Calculated properties

* monoclinic Cs3I9S4 (P2): HSE06 theoretical least direct gap 2.67 eV
* K3Na3(NO2)Br5 (P1): HSE06 theoretical least direct gap 4.68 eV
* CsScI4 (I-4): HSE06 theoretical least direct gap 4.10 eV
* orthorhombic FORh (Pmn2_1): HSE06 theoretical least direct gap 2.26 eV
* KAs4O6Cl (P6/mmm): HSE06 theoretical least direct gap 4.67 eV
* marcasite-type P2Ru: HSE06 theoretical least direct gap 1.78 eV
* In2TiO5 (Imm2): optB86b-vdW theoretical least direct gap 2.50 eV
* monoclinic Ca7Mg5O24Te4 (P2): HSE06 theoretical least direct gap 5.07 eV, theoretical band gap with spin-orbit coupling 5.07 eV
* Li2PbO3 (C2/c): HSE06 theoretical least direct gap 2.59 eV, density 7.01 g/cm³, energy above competing phases -18 meV/atom
* orthorhombic Ga2H3InP4 (Cmc2_1): HSE06 theoretical least direct gap 2.16 eV, density 3.42 g/cm³, energy above competing phases 76 meV/atom
* Zn2AlSbSe2 (P3m1): HSE06 theoretical least direct gap 0.91 eV
* orthorhombic BrOSb (Pmn2_1): HSE06 theoretical least direct gap 3.27 eV
* tetragonal GaNaSi2 (I-42d): PBE theoretical least direct gap 0.33 eV
* monoclinic Ca3PdS4 (C2/m): r2SCAN+rVV10 theoretical least direct gap 1.44 eV
* tetragonal C2N7Na5 (I4/mmm): HSE06 theoretical least direct gap 4.07 eV
* Li8GeO6 (C2): HSE06 theoretical least direct gap 5.63 eV, density 2.76 g/cm³, energy above competing phases 98 meV/atom